Compound	Case	Theory	Remark	Result
GaMe3 adsorbed on hydroxylated α-Al2O3(0001), with 15.3 bridging OH per nm²	coverage 0.73 per nm², intact	r²SCAN+rVV10	-	deformation energy of the surface 0.22 eV; deformation energy of the adsorbate 0.51 eV; interaction energy of the deformed adsorbate and surface -1.93 eV; nonlocal dispersion term of the adsorption energy -0.40 eV
MeNH2 adsorbed on Si(111), with one H on each top Si atom	coverage 0.87 per nm², intact	r²SCAN+rVV10	-	deformation energy of the surface 0.04 eV; deformation energy of the adsorbate 0.00 eV; interaction energy of the deformed adsorbate and surface -0.26 eV; nonlocal dispersion term of the adsorption energy -0.15 eV
benzene adsorbed on fluorinated monoclinic HfO2(-111), with 18.3 F per nm²	coverage 0.76 per nm², intact	r²SCAN+rVV10	the surface is metastable, as it has a lower form	deformation energy of the surface 0.04 eV; deformation energy of the adsorbate 0.00 eV; interaction energy of the deformed adsorbate and surface -0.61 eV; nonlocal dispersion term of the adsorption energy -0.36 eV
pyrrole adsorbed on β-Si3N4(0001) with 6.0 NH2 and 6.0 NH per nm²	coverage 0.67 per nm², intact	r²SCAN+rVV10	-	deformation energy of the surface 0.05 eV; deformation energy of the adsorbate 0.01 eV; interaction energy of the deformed adsorbate and surface -0.62 eV; nonlocal dispersion term of the adsorption energy -0.24 eV
Ru(EtCp)2 adsorbed on fluorinated wurtzite ZnO(10-10), with 11.9 F per nm²	coverage 0.50 per nm², intact	r²SCAN+rVV10	the surface is metastable, as it has a lower form; a bond of the surface opens	deformation energy of the surface 1.62 eV; deformation energy of the adsorbate 0.39 eV; interaction energy of the deformed adsorbate and surface -3.73 eV; nonlocal dispersion term of the adsorption energy -0.67 eV
SiH3(NMe2)/Cu(111) adsorption system with no coadsorbates	coverage 1.14 per nm², intact	r²SCAN+rVV10	-	deformation energy of the surface 0.12 eV; deformation energy of the adsorbate 1.39 eV; interaction energy of the deformed adsorbate and surface -2.77 eV; nonlocal dispersion term of the adsorption energy -0.54 eV
HCl on NH2-functionalized α-cristobalite SiO2(101) (4.9 NH2 per nm²)	coverage 0.61 per nm², intact	r²SCAN+rVV10	the surface is metastable, as it has a lower form; at best metastable, as a reacted form is lower in r2SCAN+rVV10	deformation energy of the surface 0.04 eV; deformation energy of the adsorbate 0.01 eV; interaction energy of the deformed adsorbate and surface -0.50 eV; nonlocal dispersion term of the adsorption energy -0.13 eV; zero-point energy change on adsorption 0.05 eV; highest harmonic wavenumber of the adsorbate 2576 cm-1
adsorbed O3 on a bare monoclinic ZrO2 (-111) surface	coverage 0.75 per nm², intact	r²SCAN+rVV10	-	deformation energy of the surface 2.06 eV; deformation energy of the adsorbate 1.16 eV; interaction energy of the deformed adsorbate and surface -4.43 eV; nonlocal dispersion term of the adsorption energy -0.32 eV; zero-point energy change on adsorption 0.06 eV; highest harmonic wavenumber of the adsorbate 928 cm-1